Computed values

Ge3SSeTe (P3m1, No. 156) was studied in GLLB-SC, where its hole effective mass m_h* harmonically averaged over directions equals 0.309 m_e. ordered Zn0.5Cd0.5Te (P3m1, No. 156) (-0.75% [11-20] uniaxial strain) was studied in optB88-vdW, where its hole effective mass m_h* harmonically averaged over directions equals 0.197 m_e. Within PBE+D4, InCu7O4 (C2/m, No. 12) is found to have a hole effective mass m_h* harmonically averaged over directions of 1.418 m_e. defect chalcopyrite HgAl2Te4 (at 2 GPa) was studied in optB88-vdW, where its hole effective mass m_h* harmonically averaged over directions equals 0.258 m_e. Within GLLB-SC, zinc-blende GaSb (F-43m) (at 3 GPa) is found to have a hole effective mass m_h* harmonically averaged over directions of 0.084 m_e. In the lab, GaSb (F-43m) at ambient pressure shows a hole mass of 0.06 m_e (smallest effective mass). Nb2Se5 (Pbam) was studied in DFT-r2SCAN (remark: doubtful: the gap is so narrow that the bands may be inverted), where its hole effective mass m_h* harmonically averaged over directions equals 0.485 m_e. In2Ga3AlN6 (P3m1, No. 156) was studied in DFT-PBEsol, where its hole effective mass m_h* harmonically averaged over directions equals 0.424 m_e, its isotropic shear modulus μ (Hill approximation) equals 80.15 GPa, its VRH-averaged elastic modulus E equals 207.2 GPa, its elastic constant C11 equals 278.9 GPa and its elastic constant C12 equals 111.1 GPa. Within DFT-PBE, ordered InGa0.5Al0.5O3 (R3, No. 146) (biaxial ε_∥ = +1.6%, (0001) plane) (remark: doubtful) is found to have a hole effective mass m_h* harmonically averaged over directions of 2.071 m_e. Within DFT-PBEsol, Na2Cu2TeO6 (C2/m) (+1.5% uniaxial strain along [001], other dimensions held) (remark: doubtful) is found to have a hole effective mass m_h* harmonically averaged over directions of 5.026 m_e. Within DFT-PBE, TiO2 (P42/nmc) (on the lattice of HfO2) is found to have a hole effective mass m_h* harmonically averaged over directions of 1.372 m_e. When unstrained TiO2 (anatase, I41/amd) is measured, the hole mass is 0.8 m_e (298 K). MgCdZnTe3 (P3m1, No. 156) was studied in DFT-PBE, where its hole effective mass m_h* harmonically averaged over directions equals 0.228 m_e, its isotropic shear modulus μ (Hill approximation) equals 14.89 GPa, its VRH-averaged elastic modulus E equals 39.38 GPa, its elastic constant C11 equals 59.16 GPa and its elastic constant C12 equals 25.90 GPa. CsRbLi4I6 (C2/m, No. 12) was studied in DFT-PBE, where its hole effective mass m_h* harmonically averaged over directions equals 0.769 m_e.